Computed values

r2SCAN run on Ba3Sr2Nb4O15 [P3m1] finished: formation energy = -3.25 eV per atom
HSE06 run on MnPt₃Sb₈ [R3̄] (remark: not the ground state; doubtful: it includes the strain energy of another functional's geometry) finished: formation energy = -0.44 eV per atom
r2SCAN run on AgHg₂GaSeS₃ [Cm] finished: formation energy = -0.40 eV per atom
r2SCAN run on Sc2Pt4SiGe [Amm2] finished: formation energy = -1.14 eV per atom